Computed values

formula & symmetry & system & theory & remark & result \\
\hline
Al & Fm-3m & in tension along [111], other stresses relaxed & DFT-r2SCAN & - & stiffness of the softest long-wavelength acoustic mode at a tensile strain of 12.5% 13.8 GPa; stiffness of the softest long-wavelength acoustic mode at a tensile strain of 15% 9.8 GPa \\
Ru(PF3)5* dissociation into Ru(PF3)4* and PF3* on I-precovered Ru(0001) (2.5 I/nm²) & - & 1.59 nm² of surface per periodic cell & rev-vdW-DF2 & this method missed its lab check on clean surfaces' barriers; the layer has a lower arrangement that the search missed; the search may have missed a lower arrangement of the layer; the saddle is mainly another motion than the bond's breaking; a reactant or product has no intact minimum; the clean surface's value is doubtful; further bonds break past the saddle & change in transition-state energy from the clean surface, with both energies relative to the gas -0.03 eV \\
bare NiSi(010), in the setting Pnma, whose b is the shortest axis & - & Cl atom (in Cl3Ta; bonded to Ta) of reacted TaCl5 (split into Cl3Ta (on Ni and Si) and 2 × Cl (on Si)), coverage 0.89 per nm² & RPBE ΔSCF on r2SCAN+rVV10 geometries & its lab check passed, but had no case like this; the thin slab distorts; the surface is metastable, as it has a lower form; other products may be lower & Cl 2p3/2 binding energy (referenced to the Fermi level, calibrated to one measured line) 198.79 eV \\
gaseous Zr(MeCp)2(OMe) & - & name: methoxobis(methylcyclopentadienyl)zirconium & ωB97X-D3(BJ) & - & E_ZPE 7.265 eV \\
Si & - & germanium interstitial, charge +1, spin 1/2, about C3v symmetry, nucleus: Si with 4 Si at 2.36 Å, 6.75 Å from the atom with the most spin & DFT-HSE06 & this charge is never the stable one; probably depends on the cell's size; the isotropic part lacks core polarization & eigenvalue of A(²⁹Si) closest to zero -11.5 MHz; ²⁹Si principal hyperfine coupling constant (intermediate in magnitude) -11.5 MHz; largest-magnitude principal component of A(²⁹Si) -12.7 MHz \\
gaseous Rh(acac)(C2H4)2 & - & name: (acetylacetonato)bis(ethylene)rhodium & binary-encounter-Bethe (BEB) theory on Hartree-Fock orbitals with an ωB97M-V threshold & not checked against measurements; Hartree-Fock's electronic state may differ from DFT's & k_ion (Maxwellian electrons, kBT = 2 eV) 1.1e-15 m³/s; k_ion (Maxwellian electrons, kBT = 3 eV) 6.9e-15 m³/s; k_ion (Maxwellian electrons, kBT = 5 eV) 4e-14 m³/s; k_ion (Maxwellian electrons, kBT = 10 eV) 2e-13 m³/s \\
gas-phase ligand-exchange reaction TaF5 + SiH3N(CH3)2 → Ta(N(CH3)2)F4 + SiH3F & - & - & ωB97M-V//ωB97X-D3(BJ) & not checked against measurements & enthalpy of reaction at 298 K -28.0 kJ/mol; Gibbs free energy change for the reaction at 100 °C and 1 bar -27.2 kJ/mol; Gibbs free energy change for the reaction at 200 °C and 1 bar -26.5 kJ/mol; Gibbs free energy change for the reaction at 300 °C and 1 bar -25.8 kJ/mol; Gibbs free energy change for the reaction at 400 °C and 1 bar -24.9 kJ/mol \\
(10-12)[1-210] symmetric tilt grain boundary of hcp Os & - & - & PBEsol with spin–orbit coupling + Landauer transport & the same calculation in r2SCAN missed its lab check & specific resistance (resistance × area) 0.798 fΩ m²; average probability of electron reflection 52.8 %; ballistic Landauer conductance per unit area 0.6614 ×10¹⁵ S/m² \\
dissociation of gas-phase HfCl2Br2⁺ into HfClBr2⁺ and Cl & - & - & ωB97M-V//ωB97X-D3(BJ) & not checked against measurements & dissociation energy D_0 2.33 eV \\
CoSi2 & Fm-3m & free-standing 1.23 nm thick (111) film, 12 atomic layers, both faces Si-terminated and cut 0.77 Å above the next Co layer, with 8.2 O atoms/nm² adsorbed in an ordered layer on the top face & RPBE on rescaled r2SCAN geometries & not checked against measurements & adsorption energy per O atom relative to ½ O2 (negative = bound, no ZPE) -2.22 eV \\
monoclinic HfO2 & P21/c & Au on Hf's site, charge 0, spin 1/2, about C1 symmetry, nucleus: O with 1 Au at 1.98 Å and 2 Hf at 2.09 to 2.13 Å, 2.77 Å from the atom with the most spin & r2SCAN on HSE06 geometries & this charge is never the stable one; in a test radical the isotropic part was over 25% off the all-electron value & Fermi contact hyperfine coupling a_iso of ¹⁷O -6.13 MHz; electron–nuclear dipolar coupling constant T for ¹⁷O (A∥ = A_iso + 2T) -3.66 MHz \\
antiparallel stack of one upper SnSe2 layer and one lower GaSe layer with the AbbA BaC stacking pattern & - & registry given bottom first, anions in caps, strained to a shared lattice constant a & HSE06 on r2SCAN+rVV10 geometries & not checked against measurements & calculated bandgap 1.2 eV \\
fcc Cu Σ99 STGB (tilt axis [1-10], boundary plane (557)) & - & - & DFT-r2SCAN & a lower structure may exist; may depend on the cell's size & radius of the largest interstitial hole, to the nearest nucleus 1.91 Å \\
surface-hydroxylated (0001) α-Al2O3 (areal density of bridging OH = 15.3 nm⁻²) & - & surface O atom (bonded to H and 2 Al, and to Si of the adsorbate; donating 2 H bonds to O; 0.1 Å above the adsorbate-free surface's top heavy atom; one of 2 alike) beside the adsorbed product of the step O-H* + Si2Cl6 → O-Si(SiCl3)Cl2* + HCl (SiCl3 = trichlorosilyl), 0.73 nm⁻² coverage & r2SCAN on r2SCAN+rVV10 geometries & the product may have lower forms & atoms-in-molecules (AIM) charge on O in the ground state -1.55 e; q_Bader(O) with the core hole (hole charge included) -0.98 e; max–min spread in initial-state O 1s chemical shifts among like atoms 0.31 eV \\
W & Im-3m & B interstitial at the (112) coherent twin boundary & PBEsol on r2SCAN geometries & not checked against measurements; may not be converged with the cell's size & minimum segregation energy over the fault sites (E_seg < 0 when bound) -1.626 eV \\
zinc-blende Si0.5Ge0.5 & F-43m & hydrogen interstitial paired with boron at the germanium position, ordered alloy, q = 0, C3v & HSE06 at r2SCAN's lattice & - & H–B bond length at the defect (64-site supercell, single k-point) 1.342 Å \\
InGaZnO4 quenched into the amorphous state at 3 K ps⁻¹ & - & O atom (bonded to 1 In, 2 Ga and 1 Zn at 1.95 to 2.24 Å), undefected host, quenched structure no. 3 & HSE06 on r2SCAN geometries & such values missed their lab check; a learned potential made the glass & C_Q(¹⁷O) -2.58 MHz \\
α-cristobalite SiO2(101) with 4.9 single silanols per nm² & - & N atom (in C6H17HfN2O2; bonded to 2 C and Hf; one of 2 alike) of the adsorbed product of the step O-Hf(NEtMe)3* + H2O2 → O-Hf(NEtMe)2(OOH)* + HNEtMe (earlier: Hf(NEtMe)4 binds at O-H and loses NEtMe as HNEtMe), coverage 0.61 per nm² & PBEsol ΔSCF on r2SCAN+rVV10 geometries & its lab check passed, but had no case like this; the product may have lower forms & BE(N 1s) relative to E_vac of the surface prior to adsorption (single-line experimental calibration) 403.02 eV \\
SiH2(NEt2)2 adsorbed on TiN(111), with a full layer of O in the places of the next N, and H on one O in three & - & adsorbed without dissociation, 0.62/nm² & vdW-DF2 & not checked against measurements; an idealized termination; at best metastable, as a reacted form is lower in r2SCAN+rVV10 & adsorption energy (negative if bound) -0.90 eV \\
gas-phase dissociative electron attachment e⁻ + SnMe3(CH2SiMe3) → SnMe3⁻ + CH2SiMe3 & - & - & ωB97M-V//ωB97X-D3(BJ) & not checked against measurements & thermochemical threshold at 0 K 1.49 eV \\
AlAs & - & hydrogen interstitial, -1 charge state, excluding phonon scattering by free carriers & HSE06 (partly with r2SCAN force constants) + T-matrix and Boltzmann transport & the same calculation in r2SCAN missed its lab check on dopants that give free carriers; the defect's scattering is probably a little low & defect concentration for a 10% reduction in lattice thermal conductivity at 300 K 4e+18 per cm³; defect concentration for a 50% reduction in lattice thermal conductivity at 300 K 5.8e+19 per cm³ \\
amorphous 1:2:1 indium-gallium-zinc oxide & - & O atom (bonded to 1 In and 2 Ga; 3.52 Å from the defect) at an O vacancy (charge 0; the missing O was bonded to 1 In, 1 Ga and 1 Zn; nearest metals Ga at 1.6 Å, Zn at 1.8 Å, In at 2.0 Å, Zn at 3.4 Å and Ga at 3.5 Å) & HSE06 on r2SCAN geometries & such values missed their lab check; a learned potential made the glass & C_Q(¹⁷O) 5.43 MHz \\
pristine Ru(0001) compared to β-Si3N4(0001) bearing OH (6.0 nm⁻²) and NH (6.0 nm⁻²) & - & initial uptake of tricarbonyl(trimethylenemethane)ruthenium after the inhibitor 3-hexyne (100 Pa; a full layer wherever it stays), precursor pressure at the surface 10 Pa & transition-state theory on r2SCAN+rVV10 (no better than guessing on published processes) & this method missed its lab check on sticking probabilities; first steps on ideal surfaces, not a film's selectivity; the slab has a lower form; this approach missed its lab check on selectivity; uptake on Ru(0001) is rough; uptake on hydroxylated Si3N4 may be too low & orders of magnitude in uptake-rate ratio, Ru(0001) over hydroxylated Si3N4, at 150 °C -7.3; orders of magnitude in uptake-rate ratio, Ru(0001) over hydroxylated Si3N4, at 250 °C -5.1 \\
an O vacancy in amorphous In-Ga-Zn oxide (In:Ga:Zn = 3:2:1) & - & 174-atom sample no. 3 & HSE06 (relaxed in HSE06) & a learned potential made the glass; not checked against measurements; the RPA puts such levels lower in energy & defect level +2/0 below EC (positive = below the CBM), with each charge state at its minimum-energy site -0.35 eV \\
a-AlF3 & - & ligand transfer F* + SiCl4 → Cl* + SiFCl3, which hands Cl to a top Al atom (originally bonded to 5 F), simulation cell with a 1.39 nm² cross-section parallel to the surface & RPBE//r2SCAN+rVV10 & not checked against measurements; one site of one small amorphous model & binding energy of the reactant on the surface before reaction (negative if bound) 0.19 eV; overall reaction energy, separated reactants to separated products -0.14 eV; reaction energy from the separated reactants to the adsorbed products, before desorption 0.12 eV; desorption energy of the product molecule -0.25 eV \\
gas-phase dissociative ionization e⁻ + AsMe2(NCO) → AsMe2 + NCO⁺ + 2 e⁻ & - & - & r2SCAN-D4//ωB97X-D3(BJ) & not checked against measurements & thermochemical threshold at 0 K 15.10 eV \\
gaseous Hf(OtBu)3 & - & name: tris(tert-butoxo)hafnium & ωB97M-V without VV10//ωB97X-D3(BJ) & not checked against measurements & static isotropic electronic polarizability α_iso 32.0 Å³ \\
interstitial H at the coincidence interface of tetragonal MoSi2(110) with β-Si3N4(0001) & - & 1 solute per 0.53 nm², 3:1 surface unit cell match, twist angle 29.9°, Si3N4 strain 3.1% and 2.8% & DFT-PBEsol & the same calculation in r2SCAN missed its lab check; an idealized interface, with no sites tried inside the Si3N4; the fracture surfaces are metastable & ΔW_sep per solute atom (Rice-Wang), solute on the MoSi2 fracture surface, negative for embrittlement 0.14 eV \\
sphalerite-type GaN with 2.08% Zn occupancy of the cation sites and 2.08% O occupancy of the anion sites & - & 0 GPa, Ga47ZnN47O quasirandom supercell, single configuration & r2SCAN+rVV10 & - & effective coordination number of O 3.8; mean bond length at O sites 1.994 Å \\
electron-induced heterolytic cleavage AsO2I → AsOI⁺ + O⁻ in the gas phase & - & - & ωB97M-V//ωB97X-D3(BJ) & not checked against measurements; unsure, as CCSD(T) disagrees & thermochemical threshold at 0 K 10.83 eV \\
amorphous In-Ga-Zn oxide (In:Ga:Zn = 2:1:1) & - & O atom (bonded to 2 In, 1 Ga and 1 Zn; 3.00 Å from the defect) at interstitial H (charge -1; as a hydroxyl; nearest metals Zn at 2.5 Å, Zn at 2.6 Å, Ga at 2.7 Å, In at 2.8 Å and Ga at 3.0 Å) & LAK on r2SCAN geometries & such values missed their lab check; a learned potential made the glass; the structure isn't a minimum in HSE06; metals trap two of the electrons, and in HSE06 such forms are almost never as stable as charge +1; includes a lasting rearrangement of the glass & C_Q(¹⁷O) 1.45 MHz \\
CuCl (110) surface & - & ligand transfer Cl* + Hacac → acac* + HCl, which hands acac to a top Cu atom (originally bonded to 3 Cl), simulation cell with a 1.60 nm² cross-section parallel to the surface & HSE06-D3(BJ)//r2SCAN+rVV10 & r2SCAN+rVV10 missed its lab check on barriers; a lower path may exist; the whole slab distorted, so it may not be the real surface & intrinsic barrier from the adsorbed state 2.16 eV; transition-state energy relative to the separated reactants 1.21 eV; Ea,rev (from the adsorbed products) -0.04 eV \\